Computed values

Sr<sub>2</sub>BiTaO<sub>6</sub> (space group P4/mmm, no. 123)
functional: MACE-MPA-0 (machine-learned potential)
formation energy from the elements: -2.49 eV atom⁻¹

Ti<sub>5</sub>NbC<sub>3</sub>N<sub>3</sub> (space group P3m1, no. 156)
functional: GGA-PBE
formation energy from the elements: -1.27 eV atom⁻¹